First-principles data

InGaZnO₄ quenched into the amorphous state at 3 K ps⁻¹, O atom (bonded to 1 Ga and 3 Zn; 3.70 Å from the defect) at an O vacancy (charge 0; the missing O was bonded to 1 Ga and 2 Zn; nearest metals Zn at 1.5 Å, Ga at 1.7 Å, Zn at 1.9 Å, Zn at 3.2 Å and Zn at 3.5 Å)
functional: DFT (r2SCAN)
remark: not checked against measurements; a learned potential made the glass; with the core hole its sign may differ
initial-state chemical shift of the O 1s binding energy from its mean in the defect-free film: 0.58 eV
change in the atom's initial-state O 1s binding energy on introducing the defect: -0.01 eV